Computed values

amorphous SiO2 surface with an OH density of 4.1 nm⁻², reaction O-H* + MoO2Cl2 → O-MoO2Cl* + HCl at a full inhibitor layer of aniline (bound by aniline + OH* → C6H6N* + H2O; 3.4 per nm²), less one molecule per cell,, 1.45 nm² surface unit cell by HSE06-D3(BJ)//r2SCAN+rVV10 (remark: not checked against measurements; one patch of a glass that a learned potential made; the slab has a lower form) -> apparent barrier (transition state vs. separated reactants) 0.19 eV, activation energy from the adsorbed state 0.99 eV, reaction energy from the separated reactants to the adsorbed products -0.27 eV, E(separated products) − E(separated reactants) 0.00 eV
bare TiN(100), reaction Ru(C6H6)(chd) → Ru(chd)* + C6H6* (Ru(C6H6)(chd) = (benzene)(1,3-cyclohexadiene)ruthenium) at a full inhibitor layer of butanethiol (bound by BuSH → C4H9S* + ½ H2; 5.6 per nm²), 1.78 nm² cell by r2SCAN+rVV10 (remark: not checked against measurements; from a constrained structure, not a true saddle; the inhibitors move aside, over an unknown barrier; the reference layer relaxed to a lower form) -> apparent barrier (transition state vs. separated reactants) 6.01 eV, E_TS(inhibited) − E_TS(uninhibited), each at its best site 6.97 eV
amorphous MoO3 with 4.1 OH per nm² (a model of molybdenum's native oxide), reaction O-H* + Ru(dmbd)(CO)3 → O-Ru(CO)3(dmbd·H)* (Ru(dmbd)(CO)3 = tricarbonyl(2,3-dimethylbutadiene)ruthenium), 1.46 nm² cell by optB88-vdW//r2SCAN+rVV10 (remark: r2SCAN+rVV10 missed its lab check on barriers; a lower path may exist; a structure isn't fully relaxed; one patch of a glass that a learned potential made; the path was followed in a higher electronic state) -> apparent barrier (transition state vs. separated reactants) -0.29 eV
clean Ru(0001), reaction RuCp2 → C10H9Ru* + H* (by C-H scission; RuCp2 = bis(cyclopentadienyl)ruthenium) at a full inhibitor layer of ethanol (bound by EtOH → C2H5O* + ½ H2; 5.7 per nm²), less one molecule per cell,, 1.57 nm² surface unit cell by optB88-vdW//r2SCAN+rVV10 (remark: not checked against measurements; the inhibitors move aside, over an unknown barrier; the top may be a constrained point on the way into the layer) -> apparent barrier (transition state vs. separated reactants) -0.37 eV, E_TS(inhibited) − E_TS(uninhibited), each at its best site 1.19 eV
hydroxylated m-ZrO2(-111) with 4.5 × 10¹⁴ bridging OH/cm², reaction MoO2Br2 → MoO2Br* + Br*, 1.33 nm² surface unit cell by r2SCAN+rVV10 (remark: this method missed its lab check on barriers; an approximate top, which may be no true saddle; an unconfirmed saddle) -> apparent barrier (transition state vs. separated reactants) -2.62 eV
amorphous Al2O3 surface with an OH density of 7.2 nm⁻², reaction [C2H5S]* + MoO2Cl2 → Cl* + [C2H5S]MoO2Cl at a full inhibitor layer of ethanethiol (bound by EtSH + OH* → C2H5S* + H2O; 4.5 per nm²), less one molecule per cell,, 1.11 nm² surface unit cell by ωB97M-V//r2SCAN+rVV10 (remark: not checked against measurements; one patch of a glass that a learned potential made; the slab has a lower form) -> apparent barrier (transition state vs. separated reactants) -0.53 eV, activation energy from the adsorbed state 0.63 eV, reaction energy from the separated reactants to the adsorbed products -1.13 eV, E(separated products) − E(separated reactants) -0.26 eV
amorphous Si3N4 with 4.3×10¹⁴ cm⁻² NH2 and 4.3×10¹⁴ cm⁻² NH, reaction N-H* + HfCl4 → N-HfCl3* + HCl at a full inhibitor layer of hexafluoroacetylacetone (enol) (bound by Hhfac + NH2* → C5HO2F6* + NH3; 1.7 per nm²), 1.16 nm² surface unit cell by optB88-vdW//r2SCAN+rVV10 (remark: not checked against measurements; its edge-sharing tetrahedra may be unusually reactive; one patch of a glass that a learned potential made; the slab has a lower form) -> apparent barrier (transition state vs. separated reactants) 0.83 eV, activation energy from the adsorbed state 1.66 eV, E_TS(inhibited) − E_TS(uninhibited), each at its best site 2.05 eV, reaction energy from the separated reactants to the adsorbed products 0.54 eV, E(separated products) − E(separated reactants) 0.19 eV
hydrogenated amorphous silicon carbonitride (SiCN:H) with 39% H (modelled as Si36N22C28H54), reaction Si-C + H2 → Si-H + H-C of one molecule with one Si-C bond, mean over 3 typical bonds by r2SCAN on r2SCAN+rVV10 geometries (remark: barely checked against measurements; the glass is a bond-switching model; probably about 0.2 eV too low, to judge by coupled cluster on molecules) -> saddle-point energy (isolated molecule + pristine glass taken as zero) 3.34 eV, activation energy relative to the molecule's lowest-energy state next to the bond 3.29 eV
clean Cu(111), reaction RuO4 → RuO3* + O* at a full inhibitor layer of benzenethiol (bound by PhSH → C6H5S* + ½ H2; 5.4 per nm²), less one molecule per cell,, 1.48 nm² surface unit cell by rev-vdW-DF2//r2SCAN+rVV10 (remark: not checked against measurements; from a constrained structure, not a true saddle; the inhibitors move aside, over an unknown barrier; the top may be a constrained point on the way into the layer) -> apparent barrier (transition state vs. separated reactants) 0.36 eV, E_TS(inhibited) − E_TS(uninhibited), each at its best site 2.15 eV
clean Mo(110), reaction [C5H7O2]* + Ru(EtCp)2 → EtCp* + [C5H7O2]Ru(EtCp)* (Ru(EtCp)2 = bis(ethylcyclopentadienyl)ruthenium) at a full inhibitor layer of acetylacetone (enol) (bound by Hacac → C5H7O2* + ½ H2; 3.3 per nm²), 1.54 nm² surface unit cell by r2SCAN+rVV10 (remark: not checked against measurements; from a constrained structure, not a true saddle) -> apparent barrier (transition state vs. separated reactants) 4.89 eV, activation energy from the adsorbed state 5.57 eV
clean C54-TiSi2(001) surface, reaction Ru(tmm)(CO)3 → Ru(tmm)(CO)2* + CO* (Ru(tmm)(CO)3 = tricarbonyl(trimethylenemethane)ruthenium) at a full inhibitor layer of pyridine (bound by pyridine → C5H4N* + H*; 3.8 per nm²), 1.57 nm² surface unit cell by rev-vdW-DF2//r2SCAN+rVV10 (remark: not checked against measurements; from a constrained structure, not a true saddle; the slab has a lower form; the top may be a constrained point on the way into the layer) -> apparent barrier (transition state vs. separated reactants) 1.92 eV, E_TS(inhibited) − E_TS(uninhibited), each at its best site 4.18 eV
amorphous Ta2O5 with 4.7 OH per nm², reaction O-H* + HfI4 → O-HfI3* + HI, 1.27 nm² cell by r2SCAN+rVV10 (remark: this method missed its lab check on barriers; one patch of a glass that a learned potential made; the slab has a lower form) -> apparent barrier (transition state vs. separated reactants) -1.79 eV